Simulation summary

clean (001) face of HfO2 in the monoclinic phase, C atom (in C5HF6O2; bonded to 3 F and C; C-F 1.32 to 1.41 Å, C-C 1.56 Å) of reacted hexafluoroacetylacetone (enol) (split into C5HF6O2 (on Hf and O) and H (on O)), θ = 0.95 nm⁻²
functional: PBEsol ΔSCF on r2SCAN+rVV10 geometries
remark: its lab check passed, but had no case like this; the surface is metastable, as it has a lower form; other products may be lower; less sure, as electrons probably drifted into a level that the hole pulls down
E_B(C 1s) (adsorbate-free surface E_vac = 0, calibrated to one experimental line): 297.11 eV